rhombohedral lithium cobalt manganese oxide Li2CoMn3O8 (space group R3m, No. 160), (0001) in-plane biaxial strain of +1% / SevenNet-0 (machine-learned potential) / volume 10.4 A^3/atom
orthorhombic barium titanium tin oxide Ba2TiSnO6 (space group Pmm2, No. 25), at 12 GPa / revPBE / electron band mass 1.05 m_0
S (space group P3221) / TASK / calculated bandgap energy 2.58 eV [lab value: S (Fddd): band gap 2.65 eV (direct)]
orthorhombic strontium zirconium tin oxide Sr4ZrSn3O12 (space group Pmmm, No. 47), at 2 GPa / PET-OMAD-S (machine-learned potential) / volume 13.4 A^3/atom
tetragonal Mn-Fe-Pt-Ni compound Mn2Fe2PtNi5 (space group P4mm, No. 99), +0.5% uniaxial strain parallel to [001] / PBE / average lateral strain -0.219 %
GaSe (space group P63/mmc), +3% biaxial strain in the (11-20) plane, other dimensions held / MS2 / D(E) averaged from about 0.2 eV below to about 0.2 eV above E_F 0.313 states/eV per atom
orthorhombic ordered Zr0.25Hf0.75N (space group Cmmm, No. 65) / r2SCAN / calculated bandgap energy 0.00 eV
monoclinic magnesium cadmium zinc sulfide Mg2CdZnS4 (space group Pm, No. 6), keeping the Mg2CdZnSe4 lattice / PBE / average nearest-neighbour interatomic distance 2.543 Å / mean S-site bond distance (CN = 4) 2.591 Å
ilmenite-type LiAsO3, +1.6% biaxial (0001) strain at constant perpendicular cell length / GW (G₀W₀@PBE) / calculated direct gap E_g,dir 5.744 eV
hexagonal magnesium titanium nitride MgTiN2 (space group P6_3/mmc, No. 194) / SevenNet-l3i5 (machine-learned potential) / lowest optical phonon frequency at Γ (imaginary shown as negative) -46.47 cm^-1
wurtzite BeS (space group P6_3mc, No. 186) / PET-MAD-S 1.6 (machine-learned potential) / bulk modulus K 96 GPa [lab value: BeS (F-43m): bulk modulus 105 GPa]
trigonal ordered Cd0.5Zn0.5Se (space group P3m1, No. 156) / PBEsol / lowest optical phonon frequency at Γ (imaginary shown as negative) 38.90 cm^-1